B_S defect in a free-standing 1T-HfS2 monolayer was studied in r²SCAN+rVV10 (remark: depends on the cell's size; such values missed their lab check), where its (0/2-) CTL above the VBM equals 1.78 eV, its (0/2-) CTL below the CBM equals -0.16 eV and its ε(0/-2) − E_vac equals -4.92 eV.

A Zn atom (bonded to 4 O; 3.44 Å from the defect) at an O vacancy holding one H (charge +1; as H on metal; the missing O was bonded to 1 In, 1 Ga and 2 Zn; nearest metals In at 1.9 Å, Zn at 2.0 Å, Zn at 2.1 Å, Ga at 2.2 Å and Ga at 3.6 Å) in non-crystalline In–Ga–Zn oxide with [In]:[Ga]:[Zn] = 2:1:1 was studied in LAK on r²SCAN geometries (remark: such values missed their lab check; a learned potential made the glass), where its ⁶⁷Zn quadrupolar coupling constant C_Q equals 15.9 MHz.

The reaction HfCp(NMe2)3 → Hf(C5H5)(NMe2)2* + NMe2* (HfCp(NMe2)3 = (cyclopentadienyl)tris(dimethylamido)hafnium) at a full inhibitor layer of 2,2,6,6-tetramethyl-3,5-heptanedione (enol) (bound by Hthd → C11H19O2* + ½ H2; 1.3 per nm²) on clean Cu(111) (1.48 nm² cell) was studied in r²SCAN+rVV10 (remark: not checked against measurements; the inhibitors move aside, over an unknown barrier), where its energy of the adsorbed products relative to the separated reactants equals 0.84 eV.

perovskite-phase BaTiO3 with 1 aluminum and 1 tantalum co-substituted for titanium in every 8 formula units (lowest arrangement found, stress-free, space group Cm, pseudocubic axes a ≤ b ≤ c, single domain at 0 K and fixed strain) was studied in DFT (LDA) (remark: the same calculation in r2SCAN+rVV10 missed its lab check; the cell is polar, so this may be a frozen ferroelectric's response), where its average static permittivity ⟨ε_s⟩ equals 89.2, its static relative permittivity along the a axis equals 86.5, its static permittivity in the b direction equals 90.5 and its static permittivity parallel to the c axis equals 90.5.

Within DFT-PBEsol, the surface step with line direction [-12-10] on the (10-10) plane of Ru (P63/mmc, No. 194) (unreconstructed, terrace ending in a close pair of planes, one layer high, from the vicinal (40-41) surface with terraces 16.9 Å wide, second lowest-energy edge termination in PBEsol, whose least coordinated atom is Ru with 6 neighbours) (remark: the same calculation in r2SCAN+rVV10 missed its lab check) is found to have a step formation energy E_step per unit cell along the step of 761 meV and a step line energy of 283.2 meV/Å.

Ca_Nb at the unstable stacking fault along the 1/2[1-11] slip path on (110) in Nb (Im-3m, No. 229) was studied in DFT-r2SCAN, where its Q_Bader(Ca), site nearest the fault plane equals 1.09 e, its nearest-neighbor distance of Ca on the site nearest the fault plane equals 2.942 Å, its Q_Bader(Ca), far from the fault equals 1.09 e, its d_NN(Ca) far from the fault equals 3.002 Å and its relaxation volume Ω_rel in the bulk-like region distant from the fault equals 9.6 Å3.

the reaction 3 AlH(CH3)2(g) + CoCl2(g) → CoAl(s) + 2 AlH(CH3)Cl(g) + 1/2 H2(g) + 4 CH3(g) was studied in ωB97M-V with measured sublimation enthalpies and rev-vdW-DF2's formation energy of the solid (remark: this method missed its lab check), where its heat of reaction at 298 K (ΔH) equals 2.13 eV.

A substitutional fluorine impurity at the oxygen site adjacent to a substitutional fluorine impurity at the oxygen site in alpha-quartz O2Si (P3221, No. 154) (charge 0, atom: F with 1 Si at 1.60 Å, part of the defect) was studied in r²SCAN ΔSCF (remark: such values missed their lab check, which had only other elements), where its F 1s XPS chemical shift vs. F on the O site (q = +1) equals -4.51 eV, its F 1s initial-state CLS vs. F_O (q = +1) equals -4.39 eV and its final-state contribution to the F 1s core-level shift relative to F on the O site in charge state +1 equals -0.12 eV.

gaseous GaMe3(OH2) (name: aquatrimethylgallium) was studied in ωB97M-V without VV10//ωB97X-D3(BJ) (remark: not checked against measurements), where its isotropic static electronic polarizability equals 11.6 Å3.

An In atom (with a share of the trapped electrons; neighbours O at 2.18, 2.23, 2.27, 2.29 and 2.42 Å; nearest metal Ga at 2.64 Å; 2.75 Å from the defect) at interstitial H (charge -1; as a hydroxyl; nearest metals Zn at 2.3 Å, Ga at 2.4 Å, Ga at 2.4 Å, In at 2.8 Å and In at 2.9 Å) in amorphous In-Ga-Zn oxide (In:Ga:Zn = 2:2:1) was studied in DFT-r2SCAN (remark: not checked against measurements; a learned potential made the glass; it may ionize in a larger cell; metals trap two of the electrons, and in HSE06 such forms are almost never as stable as charge +1; without the cell's charged background, about 0.2 eV higher per unit of positive charge; with the core hole its sign may differ), where its initial-state In 1s core-level shift (CLS) from the mean In binding energy in the defect-free film equals 0.10 eV and its defect-induced initial-state shift in the In 1s binding energy of the same atom equals -0.04 eV.

Within DFT-r2SCAN, an O atom (bonded to 1 In, 2 Ga and 1 Zn at 1.93 to 2.24 Å) in amorphous In-Ga-Zn oxide (In:Ga:Zn = 1:3:2) (defect-free, quenched sample 3) (remark: such values missed their lab check; a learned potential made the glass; the sign means little, as η is near 1) is found to have a C_Q (e²qQ/h) of ¹⁷O of -2.53 MHz and an asymmetry parameter of the nuclear quadrupole interaction of 0.94.

Within r²SCAN+rVV10//rev-vdW-DF2, SiBr3CH3 on Si-terminated hexagonal MoSi2(10-11) (remark: the same calculation in rev-vdW-DF2 missed its lab check on binding energies) is found to have a G_ads (harmonic), 10 Pa, 200 °C of 0.73 eV, a G_ads (harmonic), 10 Pa, 300 °C of 0.99 eV and a G_ads (harmonic), 10 Pa, 400 °C of 1.25 eV.

Within scalar-relativistic LDA, the Rh–La pair (neutral atoms, isolated) (lowest electronic state found, relative to the separate atoms) (remark: not checked against measurements) is found to have an E_int at R = 1.4 Å of 26.56 eV, an E_int at R = 1.5 Å of 12.17 eV, an E_int at R = 1.6 Å of 3.200 eV, an E_int at R = 1.8 Å of -5.530 eV and an E_int at R = 2 Å of -8.161 eV.

Within HSE06 (partly with r²SCAN force constants) + T-matrix, S on N's site in wurtzite GaN (P63mc) (charge +1) (remark: not checked against measurements; the defect's scattering is probably a little low; a weak resonance can come from the cell's size) is found to have a resonance frequency for phonon scattering of 3.9 THz.

Within DFT-r2SCAN, B on Si's site next to C on N's site in beta-Si3N4 (P63/m) (charge +1, C1 symmetry, atom: the defect's C, with 1 N and 2 Si as neighbours) is found to have a maximum eigenvalue of the atom's 3×3 on-site Hessian block (all other atoms frozen) of 31.5 eV/Å², a middle eigenvalue of the on-site force-constant matrix with all other atoms held fixed of 21.8 eV/Å² and a smallest eigenvalue of the on-site force-constant matrix with all other atoms held fixed of 11.3 eV/Å².

The band of the wag of NH2 bonded to Al (mixed with the torsion of NH2 bonded to Al; 5 modes per cell) at the reacting site before the step N-H* + HfCl4 → N-HfCl3* + HCl on AlN(10-10) passivated with one NH2 group on every outermost Al and one H atom on every outermost N (0.9 nm² cell) was studied in r²SCAN+rVV10 (remark: less sure, as it couples to atoms that were held), where its ν̃_harm of the band's lowest-wavenumber component equals 601 cm⁻¹ and its upper end of the band's harmonic frequency range equals 635 cm⁻¹.